DFT results

formula, space group, functional, remark, BN–AlN mixing energy (P-6m2 endmembers as reference) [meV/atom]
AlBN2, "Amm2, No. 38", LDA, doubtful: the cell and its end members may not have kept one structure, 211.4